Simulation summary

According to r²SCAN+D3(BJ), a 2D sheet of monoclinic AgBrCl [P2<sub>1</sub>/m] (1 layer) has a formation enthalpy of -0.43 eV/atom.
At the r²SCAN level, CsLiCdO2 [P-1] shows a formation enthalpy of -1.47 eV/atom.
At the r²SCAN+SOC level, orthorhombic ZrTi<sub>2</sub>MoZn<sub>2</sub> [Cmmm] shows a formation enthalpy of -0.18 eV/atom.
According to PBEsol, triclinic ordered Sn<sub>0.5</sub>Ge<sub>0.5</sub>Te<sub>1.5</sub>S<sub>0.5</sub> [P1] has a formation enthalpy of -0.08 eV/atom.